Calculated properties

Q: What does HSE06 on r²SCAN geometries give for an O atom (bonded to 1 In, 2 Ga and 1 Zn at 1.89 to 2.22 Å) in InGaZnO4 (amorphous, quench rate = 3 K/ps) (no defects, quench #2) (remark: such values missed their lab check; a learned potential made the glass)?
A: The ¹⁷O quadrupole coupling constant (C_Q) is -1.97 MHz.